PBEsol on HSE06 geometries predicts that Mg on Ti's site next to a vacancy of O in rutile TiO2 (P42/mnm) (charge -1, spin 1/2, about C1 symmetry, nucleus: Ti with 6 O at 1.92 to 2.00 Å, 3.58 Å from the atom with the most spin, mean of 2 alike) (remark: hardly checked against measurements for such a metal; much of the isotropic part may be the PAW potential's error; the orbital term is left out, and may be large) has an isotropic HFCC of titanium-47 of -0.17 MHz.

PBEsol on HSE06 geometries gives a S_O-Ti_Hf pair in monoclinic hafnium(IV) oxide (charge +1, spin 1/2, on the O site with 3 Hf at a mean 2.08 Å, about C1 symmetry, nucleus: Ti with 6 O at 1.87 to 2.45 Å and 1 S at 2.32 Å, part of the defect, 2.32 Å from the atom with the most spin) (remark: transition-metal guests' couplings missed their lab check; this charge is never the stable one) an isotropic HFCC of titanium-47 of 0.68 MHz and an axial component of the ⁴⁷Ti hyperfine tensor, (A∥ − a_iso)/2 of -0.62 MHz.